DFT results

Compound & Space group & System & Method & Remark & Result & lab value \\
\hline
ilmenite CdSnO3 & R-3 & -1.2% uniaxial strain along [1-100] & HSE06 & doubtful & hole mass (harmonic mean over directions) 2.514 m_e & - \\
Al$_{6}$C$_{3}$N$_{2}$ & R-3m, #166 & +1% uniaxial strain along [1-100] & r2SCAN & - & lattice constant c 40.17 Å; density 3.038 g/cm³; mean distance to the nearest neighbour 1.900 Å; shortest distance from Al to its first shell of neighbours 1.816 Å; longest distance from Al to its first shell of neighbours 2.018 Å; mean transverse strain -0.247 % & unstrained Al6C3N2 (R-3m): a = 3.248, c = 40.03 Å (X-ray diffraction), density 3.076 g/cm³ (X-ray density, X-ray diffraction) \\
B20 ruthenium monosilicide & - & - & PBEsol & - & volume 12.9 Å³ per atom & - \\
Y$_{3}$Cu$_{3}$SeS$_{5}$ & P31m, #157 & - & PET-OMat-S (machine-learned potential) & - & energy of formation -1.37 eV per atom & - \\
SrLu$_{2}$HfO$_{6}$ & R-3, #148 & - & HSE06 & - & bulk modulus 122 GPa & - \\
D019 WCo$_{3}$ & P6$_{3}$/mmc, #194 & +0.8% biaxial strain in the (10-10) plane & PBEsol+DMFT & - & largest lasting moment of a d shell in the paramagnet 0.229 μB; largest instantaneous moment of a d shell 1.460 μB; mass enhancement of the quasiparticles 1.510 & - \\
Sr$_{2}$YScAg$_{4}$Zn$_{4}$ & C2/m, #12 & - & r2SCAN & - & volume 22.8 Å³ per atom & - \\
NpRh2Ge2 & I4/mmm & +4.5% uniaxial strain along [001] & PBEsol & - & calculated band gap 0.00 eV & - \\